We ran DFT-r2SCAN on AgF$_{6}$KTl (space group C2, monoclinic) and found that its magnitude of the Ag spin magnetic moment with spin-orbit coupling is 0.58 μB and its net spin moment μ$_{S}$ from a spin-orbit calculation is 0.99 μB per formula unit.

We ran DFT-r2SCAN on Gd$_{2}$GeO$_{8}$W (space group I$\bar{4}$, tetragonal) and found that its magnitude of the Gd spin magnetic moment with spin-orbit coupling is 6.86 μB.